First-principles data

PET-OMat-S (machine-learned potential) gives Nb4VCN4 (space group P-6m2) (remark: without LO-TO splitting) a maximum zone-center phonon frequency (no LO-TO splitting) of 681 1/cm.

r2SCAN gives ordered Ge$_{0.4}$Si$_{0.6}$ (space group R3m) (remark: without LO-TO splitting) a maximum zone-center phonon frequency (no LO-TO splitting) of 492 1/cm.